DFT results

## ZnCuP$_{2}$O$_{7}$ in C2/c, No. 15
BEEF-vdW results
remark: doubtful: it includes the strain energy of another functional's geometry
ΔH$_{f}$: -1.79 eV atom⁻¹

## Hf3TaMn2Au18 in I4mm
DFT (PBEsol) results
ΔH$_{f}$: -0.07 eV atom⁻¹

## InCdZnNaS$_{4}$ in Cm, No. 8
DFT (PBEsol) results
ΔH$_{f}$: -0.72 eV atom⁻¹

## Ca2CuGe2 in C2/m
r2SCAN meta-GGA results
ΔH$_{f}$: -0.61 eV atom⁻¹

## Bi$_{2}$Pd$_{4}$Sr$_{3}$Sb$_{2}$ in P-3m1, No. 164
MS1 results
remark: doubtful: it includes the strain energy of another functional's geometry
ΔH$_{f}$: -0.73 eV atom⁻¹

## SnInCuSe$_{4}$ in I-4, No. 82
r2SCAN meta-GGA results
ΔH$_{f}$: -0.50 eV atom⁻¹

## Ru$_{2}$SrO$_{6}$ in P-31m, No. 162
HSE06 hybrid DFT results
remark: doubtful: a missing or small moment may come from starting with too little spin, or none
ΔH$_{f}$: -1.29 eV atom⁻¹

## Ni$_{4}$PtFe$_{2}$ in Cm, No. 8
r²SCAN+rVV10 results
remark: doubtful: it includes the strain energy of another functional's geometry
ΔH$_{f}$: -0.11 eV atom⁻¹

## AlInS$_{2}$ in C2/m, No. 12
HSE06 hybrid DFT results
remark: doubtful: it includes the strain energy of another functional's geometry
ΔH$_{f}$: -0.90 eV atom⁻¹

## SrRb$_{2}$Se$_{2}$O$_{8}$ in R-3m, No. 166
r2SCAN meta-GGA results
ΔH$_{f}$: -1.72 eV atom⁻¹

## TiBr$_{2}$I in Ama2, No. 40
MS2 results
remark: doubtful: it includes the strain energy of another functional's geometry
ΔH$_{f}$: -1.25 eV atom⁻¹

## CaAuBi2 in I4/mmm
DFT (PBEsol) results
ΔH$_{f}$: -0.49 eV atom⁻¹

## Cs2Al2P2S in C2/m
r2SCAN meta-GGA results
ΔH$_{f}$: -0.98 eV atom⁻¹

## CdKRbCsF$_{5}$ in Imm2, No. 44
SevenNet-l3i5 (machine-learned potential) results
ΔH$_{f}$: -2.61 eV atom⁻¹

## Ga$_{2}$Ti$_{3}$O in P4$_{1}$32, No. 213
OFR2 results
remark: doubtful: it includes the strain energy of another functional's geometry
ΔH$_{f}$: -1.29 eV atom⁻¹

## V2Co2Zn in P4/mbm
MACE-MPA-0 (machine-learned potential) results
ΔH$_{f}$: -0.09 eV atom⁻¹

## SnSi$_{3}$As$_{4}$S$_{4}$ in P1, No. 1
vdW-DF2 results
ΔH$_{f}$: -0.28 eV atom⁻¹

## Co$_{3}$Sc$_{2}$Ge in P6$_{3}$/mmc, No. 194
HSE06 hybrid DFT results
ΔH$_{f}$: -0.18 eV atom⁻¹

## CdHg3STe3 in Amm2
BEEF-vdW results
ΔH$_{f}$: -0.14 eV atom⁻¹

## Ag$_{3}$CaSr$_{2}$ in P-3m1, No. 164
r²SCAN+D3(BJ) results
ΔH$_{f}$: -0.23 eV atom⁻¹

## Al$_{5}$Sb$_{3}$Se$_{3}$ in Pmm2, No. 25
DFT (PBEsol) results
ΔH$_{f}$: -0.39 eV atom⁻¹

## ZnHf$_{3}$O in Cmcm, No. 63
DFT (PBEsol) results
ΔH$_{f}$: -1.19 eV atom⁻¹

## SnCSi8 in Cm
r2SCAN meta-GGA results
ΔH$_{f}$: 0.19 eV atom⁻¹

## Ti2RuNiSb2 in I-42d
r²SCAN+rVV10 results
ΔH$_{f}$: -0.70 eV atom⁻¹

## Ta3WAs4 in Cc
r2SCAN meta-GGA results
ΔH$_{f}$: -0.44 eV atom⁻¹

## In2GaTeSe2 in Cm
rev-vdW-DF2 results
ΔH$_{f}$: -0.42 eV atom⁻¹

## Al$_{7}$Ni$_{2}$Co$_{3}$Pt$_{2}$ in P2/m, No. 10
r2SCAN meta-GGA results
ΔH$_{f}$: -0.74 eV atom⁻¹

## AlIn$_{4}$P$_{4}$Sb in I-4m2, No. 119
PET-OMat-S (machine-learned potential) results
ΔH$_{f}$: -0.24 eV atom⁻¹

## VCrFe in P4/nmm
TM results
remark: doubtful: it includes the strain energy of another functional's geometry
ΔH$_{f}$: -0.09 eV atom⁻¹

## Pd3Ni3Ag2AuIn6 in R3
DFT-LDA results
remark: doubtful: it includes the strain energy of another functional's geometry
ΔH$_{f}$: -0.25 eV atom⁻¹

## Mg$_{4}$Te$_{3}$S in Amm2, No. 38
r2SCAN meta-GGA results
ΔH$_{f}$: -1.14 eV atom⁻¹

## ReZrS$_{4}$ in C2/m, No. 12
r²SCAN+rVV10 results
ΔH$_{f}$: -1.12 eV atom⁻¹